Simulation summary

elementary step Ru(CH2CHCHCH2)* + O* → Ru(CH2CHCHCH)* + OH* on Ru(0001) | RPBE//rev-vdW-DF2 | E_a relative to separately adsorbed reactants 1.51 eV
acid dissociation CH4N5⁺ ⇌ CH3N5 + H⁺ in water, ligand, in any protonation state: 5-aminotetrazolate | PBE0-D3(BJ)/SMD//B3LYP-D4 with no outer waters and a literature proton hydration energy (remark: the same calculation in ωB97M-V/SMD missed its lab check; the method's mean absolute error on like measurements is 3.8 log units) | pKa value at 25 °C -0.6
Al2O3/cation-terminated In0.5Ga0.5As(001), Al atom (bonded to 5 O at 1.74 to 2.13 Å; 3.5 Å from the defect's centre; 5.2 Å into the amorphous Al2O3 from the interface) at an O vacancy (charge +2; 5.8 Å into the amorphous Al2O3 from the interface) in a stack | HSE06 (remark: one small model of the interface; the alloy is an ordered stand-in; atoms move off their sites) | q_Al (IAO, ground state) 1.33 e
gaseous CH2NC | ωB97M-V//ωB97X-D3(BJ) (remark: not checked against measurements) | adiabatic EA 1.07 eV
amorphous InGaZnO4 with 6.9 OH per nm², reaction O-[C3H9Si]* + MoO2Cl2 → O-MoO2Cl* + [C3H9Si]Cl at a full inhibitor layer of (dimethylamino)trimethylsilane (bound by SiMe3(NMe2) + H* → SiC3H9* + C2H7N; 3.4 per nm²), less one molecule per cell,, 1.16 nm² cell, gas at 10 Pa | transition-state theory on ωB97M-V//r2SCAN+rVV10 (remark: not checked against measurements; an unconfirmed saddle; one patch of a glass that a learned potential made; other bonds change too; the slab has a lower form; with estimated vibrations) | log10 of the forward rate constant from the adsorbed state (s⁻¹) at 400 °C -1.2
H-covered Si(001)-2×1, strained by −1.5% in its plane, reaction Sn (second layer) + Si (top layer) → Sn (top layer) + Si (second layer) (direct exchange between the top two layers; the two bonded atoms swap places directly, with no adatom or vacancy to help), 2.29 nm² cell | HSE06-D3(BJ)//r2SCAN+rVV10 with a ωB97M-V cluster correction (remark: not checked against measurements) | activation energy barrier (E_a) 3.37 eV | reverse barrier height E_b,rev 3.34 eV
Ta(NH2)F* → Ta(NH)F* + H* on the N-terminated ε-TaN(10-11) surface | harmonic transition-state theory on rev-vdW-DF2 (remark: this method missed its lab check on barriers) | decadic logarithm of the forward rate coefficient in s⁻¹ at 200 °C 5.9 | decadic logarithm of the forward rate coefficient in s⁻¹ at 300 °C 7.2 | decadic logarithm of the forward rate coefficient in s⁻¹ at 400 °C 8.1 | common logarithm of the rate constant of the back reaction in s⁻¹ per site, at 300 °C and unit coverages -1.8
4H-SiC (space group P63mc, No. 186), H at an interstitial site neighboring N at the C position, 4H polytype, charge 0, Cs symmetry, local vibrational mode: the 4th highest of 4, in a phonon gap | r²SCAN (remark: its lab check passed, but had no case like this) | harmonic wavenumber shift Δν for ¹⁵N-for-¹⁴N substitution at the defect's nitrogen atom -15.6 cm⁻¹
a free-standing (011) film of 8 cation layers cut from polar orthorhombic (Pca21) HfO2, polar axis c, in-plane lattice relaxed, with areas as cut, bare, faces named by its polarization as cut | HSE06 on r2SCAN+rVV10 geometries (remark: not checked against measurements) | energy of the parent bulk crystal relative to the bulk monoclinic (P21/c) phase 72.4 meV per cation
Au-adatom defect on free-standing monolayer GeS in the puckered phase | dielectric-dependent range-separated hybrid r2SCAN | stable charge state at midgap Fermi level 0.00 e | most positive thermodynamically stable charge 1 e | lowest stable charge state -1 e
HfO2 film on the In-terminated InP(001) substrate, O atom (bonded to 2 Hf at 1.90 to 2.02 Å with an angle of 120°; 4.6 Å into the amorphous HfO2 from the interface) in a stack | HSE06 (remark: one small model of the interface) | q_O (IAO, ground state) -0.73 e
the gas-phase dissociative electron attachment e⁻ + PhCOOH → Ph + HOCO⁻, parent molecule: benzoic acid | r2SCAN-D4//ωB97X-D3(BJ) (remark: not checked against measurements) | 0 K thermochemical threshold energy 3.08 eV